First-principles data

CsNaAu$_{2}$F$_{8}$ (#44); PET-MAD-S 1.6 (machine-learned potential); lowest ω$_{opt}$(Γ) (< 0 if imaginary) -82.52 cm⁻¹
ZrCu$_{2}$Ni$_{2}$Ga (#44); DFT (PBEsol); atomic volume 13.0 Å³/atom
TaNbGe (#69), keeping the TaNbSi lattice; r2SCAN+SOC; near-Fermi-level density of states (DOS, window half-width ≈ 0.2 eV) 0.580 states/eV per atom
Cu$_{3}$TaS$_{3}$Te (#160); HSE06 hybrid DFT; lattice parameter along the a axis 8.199 angstrom; lattice parameter c 9.458 angstrom; ρ 5.386 g/cm^3; average nearest-neighbour interatomic distance 2.357 angstrom; shortest Cu–X distance (X in the first shell) 2.350 angstrom; maximum distance from Cu to its first-shell neighbors 2.864 angstrom
KRbZnSnTe4 (I222); r2SCAN meta-GGA; ΔH$_{f}$ -0.78 eV/atom
B$_{4}$Al$_{2}$PSb$_{5}$ (#156); PET-OMat-S (machine-learned potential); incompressibility 80 GPa
Rb$_{2}$K$_{2}$BeAs$_{2}$ (#166); HISS; CBM effective mass 0.29 m_0
Nb4Ta3Mo2 (P-3m1); DFT (PBEsol) (remark: without LO-TO splitting); ω$_{max}$(Γ) 220 cm⁻¹
CaAgO$_{2}$ (#12); r2SCANh; atomic volume 13.3 Å³/atom
pyrochlore Lu2V2O7 (Fd-3m), +2.4% uniaxial strain along [110]; HSE06 hybrid DFT (remark: doubtful); theoretical bandgap energy 2.01 eV
TiRuFeGe (#216), under uniaxial strain of -1.5% in the [001] direction; DFT (PBEsol); lowest ω$_{opt}$(Γ) (< 0 if imaginary) 226.3 cm⁻¹
Li₂LuYSe₄ (#10); WC; theoretical bandgap energy 1.39 eV